Computed values

compound & case & theory & remark & result \\
\hline
3C-silicon carbide & H in an interstitial position, 3C polytype, charge +1, Cs symmetry, local vibrational mode: the highest of 2, mainly a stretch of C-H & r2SCAN & - & H→D isotope shift of the defect's harmonic vibrational frequency -724.7 cm^-1; ν(H)/ν(D) (harmonic, H → D at the defect) 1.358; change in harmonic vibrational frequency when carbon-13 replaces one carbon-12 atom 1.11 Å from the defect's hydrogen -8.3 cm^-1 \\
α-quartz silica & pair made of C incorporated on the O sublattice and K in an interstitial position, charge 0, C1 symmetry, local vibrational mode: the highest of 2, in a phonon gap & r2SCAN & its lab check passed, but had no case like this & harmonic vibrational frequency shift on substituting ¹³C for the defect's ¹²C -29.0 cm^-1 \\
gallium nitride (GaN) & pair made of the Ga vacancy and F in an interstitial position, charge -2, Cs symmetry, local vibrational mode: the only one, mainly a stretch of N-F & r2SCAN & - & change in harmonic vibrational frequency upon ¹⁵N labeling of one ¹⁴N located 1.46 Å from the F of the defect -15.9 cm^-1 \\
m-hafnia & pair made of the O vacancy and H in an interstitial position, charge -1, at a 4-fold site of O, C1 symmetry, local vibrational mode: the highest of 3 & r2SCAN & - & H→D isotope shift of the defect's harmonic vibrational frequency -426.6 cm^-1; ν(H)/ν(D) (harmonic, H → D at the defect) 1.403 \\
silicon (Si) & pair made of substitutional C and N in an interstitial position, charge 0, C1 symmetry, local vibrational mode: the 5th highest of 5 & r2SCAN & - & harmonic vibrational frequency shift on substituting ¹³C for the defect's ¹²C -17.3 cm^-1; harmonic frequency shift on substituting ³⁰Si for ²⁸Si at a neighboring site 2.00 Å from the defect C atom -2.4 cm^-1 \\